compound; space group; method; absorptive part ε_2 of the interband dielectric function averaged from 800 to 2500 nm
HfCu3Si2; C2/m, No. 12; r2SCAN; 31
ZrIrSi2; Cmcm; r2SCAN; 35